Task: estimate the r2SCAN ΔSCF on r2SCAN+rVV10 geometries result for a C atom (bonded to H and 2 C; one of 3 alike) of intact adsorbed pyridine on a-SiO₂ (4.1 F/nm²) (adsorption density 0.69 nm⁻²) (remark: not checked against measurements; one small patch, and a learned potential made the glass; the surface is metastable, as it has a lower form).
Answer: core-level C 1s binding-energy shift (relative to C bonded to H and 2 C in gaseous pyridine, a mean over 3 such atoms) 0.83 eV, initial-state part of the C 1s shift (relative to C bonded to H and 2 C in gaseous pyridine, a mean over 3 such atoms) 1.52 eV and final-state (screening) part of the C 1s shift (relative to C bonded to H and 2 C in gaseous pyridine, a mean over 3 such atoms) -0.69 eV